DFT results

Task: estimate the r2SCAN meta-GGA result for an As dangling bond (backed by one As, one Ga and one In) with added SH near the interface of Al$_{2}$O$_{3}$ on As-terminated In$_{0.5}$Ga$_{0.5}$As(001) (at a depth of 0.9 Å in In$_{0.5}$Ga$_{0.5}$As, measured from interface 1 between its upper As-terminated (001) face and Al$_{2}$O$_{3}$) (remark: one site in one model; shallow levels aren't counted; a lower structure may be missing; the passivant also bonds to other atoms).
Answer: q (E$_{VBM}$ ≤ E$_{F}$ ≤ E$_{CBM}$, In$_{0.5}$Ga$_{0.5}$As) 0.00 e